DFT results

β-Si3N4(0001) slab with 6.0 NH2 and 6.0 NH surface sites per nm², reaction Si-N-H* + Si2Cl6 → Si-N-Si(SiCl3)Cl2* + HCl (next cycle's ligand exchange; following N-H* + SiCl4 → N-SiCl3* + HCl and then N-SiCl3* + NH3 → N-SiCl2(NH2)* + HCl and then N-SiCl2(NH2)* + NH3 → N-SiCl(NH2)2* + HCl and then N-SiCl(NH2)2* + NH3 → N-Si(NH2)3* + HCl; the grafted Si is bonded to one NH of the surface; SiCl3 = trichlorosilyl), 1.50 nm² cell
functional: r2SCAN+rVV10
Si-N distance at the transition state (a bond that the reaction forms): 1.73 Å
N-H distance at the transition state (a bond that the reaction breaks): 1.45 Å
Si-Cl distance at the transition state (a bond that the reaction breaks): 3.67 Å
lower bound on the transition state's imaginary frequency: 227 cm-1